Simulation summary

## gaseous AlH2(PH3), name: dihydrido(phosphine)aluminium
ωB97X-D3(BJ) results
Hirshfeld charge on Al: 0.10 e
Hirshfeld charge on each terminal H atom bonded to the central Al: -0.17 e
net charge on coordinated phosphine from Hirshfeld population analysis: 0.24 e
Hirshfeld atomic spin population of aluminum: 0.75
integrated spin density per monoatomic H ligand of the central Al (Hirshfeld partitioning): 0.04
Hirshfeld spin population summed over the atoms of the phosphine ligand: 0.16

## gas-phase dissociative ionization e⁻ + CdMe → Cd + CH3⁺ + 2 e⁻
r2SCAN-D4//ωB97X-D3(BJ) results
remark: not checked against measurements
thermochemical threshold E_th(0 K): 10.58 eV

## C adatom on Ir(111)
transition-state theory on RPBE with r2SCAN+rVV10's prefactor results
remark: the same calculation in r2SCAN+rVV10 missed its lab check on barriers
single-path hopping rate in the most favorable direction at 25 °C: 12 s⁻¹
single-path hopping rate in the most favorable direction at 100 °C: 3000 s⁻¹
single-path hopping rate in the most favorable direction at 250 °C: 1.7e+06 s⁻¹
single-path hopping rate in the most favorable direction at 400 °C: 5.7e+07 s⁻¹

## free-standing (0001) film of 10 cation layers cut from layered hexagonal (P63/mmc) ZnO, clean slab, indexed to a 3.4 × 3.4 × 4.4 Å bulk cell
one-shot HSE06 on r2SCAN+rVV10 orbitals and geometries results
remark: not checked against measurements
specific surface energy (mean of both faces): 0.4 J m⁻²
relative energy (bulk P63mc wurtzite taken as zero): 177.9 meV per cation
energy of the crystal that it was cut from relative to the bulk wurtzite (P63mc) phase: 130.2 meV per cation

## Al(C2H5)2F on the mixed aluminum/rhodium-terminated RhAl (110) surface
rev-vdW-DF2 results
minimum bond length from adsorbed-species aluminum to surface rhodium: 2.51 Å
shortest bond from adsorbate Al to surface Al: 2.75 Å
minimum bond length from adsorbed-species carbon to surface rhodium: 2.30 Å
minimum bond length from adsorbed-species fluorine to surface aluminum: 1.91 Å
length of the longest Al-C bond within the adsorbed species: 2.26 Å
longest carbon-carbon bond length in the adsorbate: 1.54 Å

## the reaction Mo((CH3)3CN)(N(CH3)2)2* → Mo((CH3)3CN)(N(CH3)2)* + N(CH3)2* on Mo(111)
rev-vdW-DF2 results
transition-state Mo–N bond length for the bond being broken: 2.67 Å
absolute value of the transition-state imaginary frequency, frozen slab: 72 cm-1
q_Bader(ads) at the TS: -1.24 e
zero-point energy correction to the forward activation energy: -0.06 eV

## electron-induced heterolytic cleavage BCl3 → BCl2⁺ + Cl⁻ in the gas phase
B2GP-PLYP-D3(BJ)//ωB97X-D3(BJ) results
remark: not checked against measurements
thermochemical threshold E_th(0 K): 8.80 eV

## Cl incorporated on the Si sublattice where Si-terminated CoSi2(111) meets Ru(0001) in a coincidence lattice, substituting on the most open Si site, one solute atom per 0.86 nm², matched at 7:13 surface cells, rotated by 5.2°, Ru strained by 2% and 2%
r2SCAN results
remark: not checked against measurements; an idealized interface, with no sites tried inside the Ru
energy change on moving the solute from a substitutional site in bulk CoSi2 to the segregation site: -0.37 eV

## a free-standing (101) film of 3 cation layers cut from tetragonal (P42/nmc) Hf0.5Zr0.5O2, indexed on a 3.6 × 3.6 × 5.2 Å cell, Hf and Zr in alternate planes, bare
r2SCAN+rVV10 results
remark: not checked against measurements
total energy of the corresponding bulk phase relative to the bulk m-phase (P21/c): 94.9 meV per cation

## polar o-HfO2 co-doped on the cation sublattice with In (12.5%) and Nb (12.5%), zero external stress, single Hf24In4Nb4O64 SQS cell, lowest-lying free (unconstrained) switching path found, 32-f.u. cell
r2SCAN+rVV10 results
remark: not checked against measurements; the saddle is unconfirmed
transition-state energy for polarization switching, relative to the initial polar state: 50.8 meV per formula unit

## exchange reaction MoF6(g) + AlH(CH3)2(g) → MoHF5(g) + Al(CH3)2F(g)
transition-state theory with Eckart tunneling on ωB97M-V//ωB97X-D3(BJ) results
remark: not checked against measurements; overstated, as the saddle lies below the reactants; the pair may be trapped as a complex
log10 rate constant (cm3 molecule-1 s-1, 100 °C, high-P limit): -14.0
log10 rate constant (cm3 molecule-1 s-1, 200 °C, high-P limit): -14.0
log10 rate constant (cm3 molecule-1 s-1, 300 °C, high-P limit): -13.9
log10 rate constant (cm3 molecule-1 s-1, 400 °C, high-P limit): -13.9

## amorphous indium gallium zinc oxide with an atomic ratio of In:Ga:Zn = 10:1:1, Ga atom (bonded to 4 O at 1.82 to 1.84 Å), defect-free quenched configuration #1
LAK on r2SCAN geometries results
remark: such values missed their lab check; a learned potential made the glass
⁷¹Ga C_Q: -11.7 MHz

## bare C54-phase TiSi2(001), reaction Ru(tmm)(CO)3 → Ru(tmm)(CO)2* + CO* (Ru(tmm)(CO)3 = tricarbonyl(trimethylenemethane)ruthenium) at a full inhibitor layer of pyridine (bound by pyridine → C5H4N* + H*; 3.8 per nm²), supercell area 1.57 nm², p_gas = 10 Pa
transition-state theory on r2SCAN+rVV10 results
remark: not checked against measurements; from a constrained structure, not a true saddle; the slab has a lower form; the top may be a constrained point on the way into the layer; with estimated vibrations
log10 of the net rate per site in s⁻¹ at 150 °C, ignoring competing reactions: -23.8
log10 of the net rate per site in s⁻¹ at 250 °C, ignoring competing reactions: -19.7
log10 of the net rate per site in s⁻¹ at 350 °C, ignoring competing reactions: -16.8

## dicobalt hexacarbonyl tert-butylacetylene adsorbed on Si(100)-(2×1), with one Cl on each dimer atom, undissociated, 0.42 molecules/nm²
RPBE-D3//r2SCAN+rVV10 results
remark: not checked against measurements
E_ads (negative for stable adsorption): -0.56 eV

## the gas-phase dissociative ionization e⁻ + EtOH → CH2CH2OH⁺ (rearranged) + H + 2 e⁻, parent molecule: ethanol
r2SCAN-D4//ωB97X-D3(BJ) results
thermochemical threshold E_th(0 K): 10.56 eV

## hydroxylated monoclinic ZrO2(-111), with 4.5 bridging OH per nm², carrying the product of O-H* + MoO2Cl2 → O-MoO2Cl* + HCl, reaction MoO2Cl* + H2 → (MoO2Cl·H2)* (with its H-H bond parted), 1.33 nm² cell
rev-vdW-DF2//r2SCAN+rVV10 results
remark: not checked against measurements; the precursor's own reaction is doubtful
activation barrier relative to the adsorbed state: 1.83 eV
transition-state level, with the zero of energy at the separated reactants: 1.68 eV

## AlCl3 adsorbate on an unpassivated Si0.5Ge0.5(100) substrate, p(2×2) buckled-dimer reconstruction, undissociated, 0.82 molecules/nm²
HSE06-D3//r2SCAN+rVV10 results
remark: the same calculation in r2SCAN+rVV10 missed its lab check; one random arrangement of the alloy
adsorption energy with respect to 1/2 Al2Cl6(g): -1.51 eV

## formation of MoO2(HBr)NBr* from MoO2(NH)Br2* on the Mo/N-terminated (001) surface of β-Mo2N
rev-vdW-DF2 results
remark: this method puts whole depositions too far uphill
ΔE_rxn (species adsorbed separately): 1.40 eV

## interstitial H near the interface of HfO2/SiO2 on Si0.5Ge0.5(001) strained to Si, 6.7 Å into the Si0.5Ge0.5 from interface 1, the upper (001) face of Si0.5Ge0.5 against SiO2, bonded to 1 Ge + 1 Si at charge +1, bonded to 1 Si at charge -1
HISS results
remark: one site in one model; includes a wider rearrangement of the stack; its depth differs with its charge; the same calculation in HSE06 missed its lab check
+1/-1 CTL relative to the Si0.5Ge0.5 VBM: 0.50 eV

## bare (0001) surface of β-Si3N4, reaction HfCl4 → HfCl3* + Cl* (dissociative adsorption), 1.50 nm² surface cell
rev-vdW-DF2//r2SCAN+rVV10 results
remark: r2SCAN+rVV10 missed its lab check on barriers; a higher saddle may lie on the way; other bonds change too; the saddle covers only a later part of the step
forward barrier from the beginning of the reaction path: 1.37 eV
ΔE‡ measured from the infinitely separated reactants: -3.39 eV
reverse activation barrier E_a(rev): 1.92 eV

## amorphous InGaZnO4 surface at a coverage of 6.9 OH per nm², O atom (bonded to 2 O) of intact adsorbed O3, coverage 0.86 × 10¹⁴ cm⁻²
r2SCAN ΔSCF on r2SCAN+rVV10 geometries results
remark: its lab check passed, but had no case like this; one small patch, and a learned potential made the glass; the surface is metastable, as it has a lower form; a bond of the surface opens
initial-state term of ΔE_B(O 1s) relative to the substrate line: 4.14 eV

## amorphous indium gallium zinc oxide with an atomic ratio of In:Ga:Zn = 1:4:1, In atom (neighbours O at 2.13, 2.29, 2.31 and 2.32 Å; nearest metal Ga at 3.14 Å; 1.23 Å from the defect) with the most spin in its sphere at an O vacancy (charge +1; the missing O was bonded to 1 In and 2 Ga; nearest metals In at 1.2 Å, Ga at 2.6 Å, Ga at 3.1 Å, Ga at 3.3 Å and Zn at 3.4 Å)
r2SCAN results
remark: not checked against measurements; a learned potential made the glass; this method's Ga and In couplings were 30 to 70% too small in two measured radicals; the isotropic part lacks core polarization; this form is never the stable one in HSE06
isotropic hyperfine parameter a for In-115: 8301 MHz
¹¹⁵In hyperfine coupling tensor principal component (smallest in magnitude): 8219 MHz
principal hyperfine parameter A_ii of ¹¹⁵In (second largest in magnitude): 8226 MHz
principal value of A(¹¹⁵In) with the largest magnitude: 8458 MHz

## single Sn dopant replacing a host atom 2.3 Å under the Pd(111) surface
RPBE on rescaled rev-vdW-DF2 geometries results
remark: the same calculation in rev-vdW-DF2 missed its lab check on pure metals
substitutional defect formation energy with chemical potentials from solid α-Sn and solid Pd: -2.28 eV
ΔE_seg (this site minus the equivalent site at 4.5 Å depth): -0.13 eV

## P:Hf0.5Zr0.5O2, monoclinic P21/c, with P on 12.5% and compensating vacancies on 3.12% of the cation sites, fully relaxed Zr14Hf13P4O64 supercell, one special quasi-random structure
PBEsol results
remark: not checked against measurements
mean high-frequency relative permittivity: 4.84

## amorphous Al2O3 with 7.2 OH per nm², reaction O-H* + MoO2Cl2 → O-MoO2Cl* + HCl at a full inhibitor layer of butyltrihydroxysilane (bound by Si(nBu)(OH)3 + OH* → SiC4H11O3* + H2O; 3.6 per nm²), 1.11 nm² cell, gas at 10 Pa
transition-state theory on ωB97M-V//r2SCAN+rVV10 results
remark: not checked against measurements; from a constrained structure, not a true saddle; one patch of a glass that a learned potential made; the slab has a lower form; with estimated vibrations
log10 of the first-order rate constant for reaction of the adsorbed species, in s⁻¹, at 400 °C: 3.8

## polar orthorhombic (Pca21) HfO2 with In on 6.25% of the cation sites and compensating vacancies on 1.56% of the O sites, stress-free cell, one SQS of composition Hf30In2O63, uniform +P to -P reversal, polar ↔ spacer layers
HSE06 on r2SCAN+rVV10 geometries results
remark: another path to the same state is lower
computed band gap E_g (at the transition state): 5.0 eV

## vanadium disilicide [P6222, #180], Al-for-vanadium substitution (Al_{V})
r2SCAN + defect scattering theory results
remark: not checked against measurements; only the initial slope, as a whole at.% may add far less
direction-averaged residual resistivity per atomic percent in the dilute limit: 62.9 μΩ cm per at.%
a-axis residual resistivity per atomic percent in the dilute limit: 80.6 μΩ cm per at.%
residual resistivity increase per at.% of defects along [001], dilute limit: 27.6 μΩ cm per at.%

## AlH3(N(CH3)3) adsorbed on Al-terminated θ-CuAl2(001)
detailed balance with unit sticking on RPBE//rev-vdW-DF2 results
remark: the same calculation in rev-vdW-DF2 missed its lab check on binding energies
log10 k_des (s⁻¹) at 200 °C: 7.4
log10 k_des (s⁻¹) at 300 °C: 9.2
log10 k_des (s⁻¹) at 400 °C: 10.4

## gas-phase reaction Al(iBu)Cl2 → AlHCl2 + Me2C=CH2
transition-state theory on PBE0-D3(BJ) results
remark: not checked against measurements; the saddle lies below the separated products
log10 k∞ (s⁻¹) at 200 °C: -0.5
log10 k∞ (s⁻¹) at 300 °C: 1.8
log10 k∞ (s⁻¹) at 400 °C: 3.4

## loss of one H atom from adsorbed SiH3CH3 to the W(110) surface, leaving SiH2CH3* and H*
harmonic transition-state theory on RPBE//rev-vdW-DF2 results
remark: it probably has a faster way to split
log10 of the rate constant of the forward reaction in s⁻¹ at 200 °C: 12.7
log10 of the rate constant of the forward reaction in s⁻¹ at 300 °C: 12.8
log10 of the rate constant of the forward reaction in s⁻¹ at 400 °C: 12.8
log10(k_rev/s⁻¹) at 300 °C, per site at unit coverages: 9.6
log10 of the reaction probability per gas-surface collision at 300 °C: 0.0

## H interstitial near the Si4O5N2–Si(001) interface, depth 0.9 Å in Si (interface 2), bonded to 1 N in charge state +1 and to 1 Si in charge state -1
HSE06 results
remark: one site in one model; shallow levels aren't counted; its depth differs with its charge
stable charge state q for E_F = E_V (Si): 1 e
stable charge state at the Si CBM: -1 e

## dried a-SiO2 with strained, exposed Si atoms and 1.4 free OH groups per nm², C atom (bonded to 3 H and Al; one of 2 alike) of intact adsorbed AlMe2Cl, coverage 0.69 × 10¹⁴ cm⁻²
r2SCAN+rVV10 results
remark: one small patch, and a learned potential made the glass; the surface is metastable, as it has a lower form; at best metastable, as a reacted form is lower
shortest C–H bond length: 1.09 Å
C-H bond length (max): 1.10 Å
length of the C–Al bond: 1.94 Å
vertical offset Δz from the highest non-H atom of the pre-adsorption surface: 2.2 Å